PBEsol+D3 predicts that neutral Cd_i in Cd3B2O6 (#2) (pure-element reservoirs, 44-atom supercell) (remark: doubtful: it includes the strain energy of another functional's geometry) has a formation energy of 1.93 eV.
MACE-MPA-0 (machine-learned potential) gives the (111) surface of Ni6BSn2 (Fm-3m) (8.7 Å film) a surface energy of 1.32 J/m².
r²SCAN gives neutral V_Si in Hf3SiC (#63) (pure-element reservoirs, 30-atom supercell) a formation energy of 3.35 eV.
r²SCAN predicts that Zn_Li (site 2 of 3) in Li5HF4 (#166) (substitution level 1/20) (remark: doubtful) has a largest spin moment on one atom of 0.062 μB.
GGA-PBEsol predicts that Ta4Mo3 (R-3m) has a lowest optical phonon at the zone centre (negative if imaginary) of 121.7 cm⁻¹.
HSE gives Rb2In2SeS3 (Pm) a volume of 26.2 Å³ per atom.
GGA-PBEsol gives the (11-20) surface plane of ScMoO2 (#166) (film thickness 6.0 Å) an ionization potential of 1.91 eV.
GGA-PBEsol predicts that Se_S (site 5 of 5) in Cd4Zn4S5Te3 (#156) (substitution level 1/15) has a substitution energy of 0.01 eV.
DFT-LDA predicts that neutral W_Mo (next to 6 Se) in WMo3Se7Te (#6) (pure-element reservoirs, 24-atom supercell) (remark: doubtful: it includes the strain energy of another functional's geometry) has a formation energy of 0.38 eV.
HSE predicts that Rb2NiSb2 (#63) has a calculated band gap of 1.25 eV.
HSE gives U4Ir4TlIn (#83) a density of states within about 0.4 eV of the Fermi level of 0.597 states/eV per atom, a spin polarisation near the Fermi level of 20.61 % and a largest spin moment on one atom of 1.886 μB.
GGA-PBEsol predicts that Ta substituting for Ni in Ni2B (I4/mcm) (1 in 16) has a density of states within about 0.4 eV of the Fermi level of 0.535 states/eV per atom.
vdW-DF2 gives Cd4LaLi (#51) a density of states within about 0.4 eV of the Fermi level of 0.582 states/eV per atom.
GGA-PBEsol gives the (100) surface plane of GaAlNAs (#31) (film thickness 3.5 Å) a calculated band gap of 1.84 eV.
HSE gives neutral In_Ti (11-fold site) in Ti5InGa2 (#140) (32 atoms/cell) a density of states within about 0.4 eV of the Fermi level of 0.708 states/eV per atom.
r2SCAN+SOC gives the (110) surface plane of Sr3In4Ge2 (#12) (film thickness 17.2 Å) a density of states within about 0.2 eV of the Fermi level of 0.169 states/eV per atom.